compound, space group, method, result
La₅Au₂C₂ (lanthanum gold carbide), Pbam, r2SCAN meta-GGA, stiffness matrix element C11 56.9 GPa; stiffness matrix element C12 39.8 GPa; stiffness matrix element C13 39.9 GPa; stiffness matrix element C22 76.3 GPa; stiffness matrix element C23 37.0 GPa; stiffness matrix element C33 96.5 GPa
InGa2, P63/mmc, r2SCAN meta-GGA, L* (CIELAB colour) 97; redness (a*) 0.00; yellowness (b*) 0.00; colour coordinate C* (CIELAB) 0.00
Au₅Al intermetallic, Cmmm, r2SCAN meta-GGA, electric field gradient Vzz at Al 0.48 ×10²¹ V/m²; η of the EFG at Al 0.34; Al quadrupolar coupling magnitude 1.70 MHz; frequency of the uppermost Al NQR line 0.500 MHz
Y6GeAs2S3, C2/m, r2SCAN meta-GGA, nearest-neighbour bond length d(Y–Ge) 2.82 Å; nearest-neighbour bond length d(Y–As) 2.84 Å; nearest-neighbour bond length d(Y–S) 2.85 Å
Pd3Se, Cmcm, r2SCAN meta-GGA, DOS(EF) 0.47 per eV per atom
K₂CdSn intermetallic, Cmcm, r2SCAN meta-GGA, mean atomic volume 37.8 A^3/atom
CdFe₂I₆Cl₂, P3̄, r²SCAN+U+rVV10, basal-plane hole effective mass 2.1 m_0; hole effective mass along [001] 18 m_0
Hf₂IrGe₂ (hafnium iridium germanide), C2/m, r2SCAN meta-GGA, number of electrons in occupied 4p states per Ge atom 3.0; band center ε_4p − EF of occupied Ge states -3.98 eV
La₈RuZn₂ intermetallic, C2/m, r2SCAN meta-GGA, stiffness matrix element C11 41.7 GPa; stiffness matrix element C12 31.0 GPa; stiffness matrix element C13 20.6 GPa; stiffness matrix element C22 51.7 GPa; stiffness matrix element C23 31.1 GPa; stiffness matrix element C33 37.0 GPa
KLi₂CuF₈ (potassium lithium copper fluoride), P1̄, r2SCAN meta-GGA, [111̄]-direction electron mass 6.6 m_0
Mg₁₄NiCoO₁₆ (magnesium nickel cobalt oxide), P4/mmm, r²SCAN+U, hole effective mass along [001] 5.2 m_0
CaMgCu4, F-43m, r2SCAN meta-GGA, formation energy from the elements -0.12 eV/atom